Simulation summary

* gallium mononitride (GaN), B–Sc defect pair (B_Ga–Sc_Ga), charge 0, Cs symmetry, local vibrational mode: the 2nd highest of 6: r²SCAN (remark: may lie within the host's longitudinal optical band) Δω_harm (¹¹B→¹⁰B at defect B) 17.1 1/cm, harmonic ¹⁴N → ¹⁵N isotope shift for an N atom 1.61 Å from the defect B atom -3.5 1/cm